Computed values

HSE06 gives a near-interface V_Si at SiO2/relaxed Si0.75Ge0.25(001) (in the Si0.75Ge0.25, 7.9 Å away from interface 1, site bonded to 1 germanium and 3 silicon atoms) (remark: one site in one model; the defect moves or rebonds away from this site; this method missed its lab check) a transition level above valence band of Si0.75Ge0.25 (0/-1) of 0.43 eV, a transition level below conduction band of Si0.75Ge0.25 (0/-1) of 0.58 eV, a transition level above valence band of amorphous SiO2 (0/-1) of 4.60 eV, a transition level below conduction band of amorphous SiO2 (0/-1) of 2.88 eV, a transition level above valence band of Si0.75Ge0.25 (-1/-2) of 0.72 eV and a transition level below conduction band of Si0.75Ge0.25 (-1/-2) of 0.29 eV.